Computed values

free-standing rutile (P42/mnm) TiO<sub>2</sub>(100) slab with 6 cation layers, 2×2 cell, with 1 H2O taken up on each face per 54 Å² cell by r²SCAN on r²SCAN+rVV10 geometries (remark: not checked against measurements; these methods wrongly put other TiO2 phases below rutile) → energy with respect to bulk rutile (P42/mnm) and gas-phase H<sub>2</sub>O at 0 K 162.7 meV per cation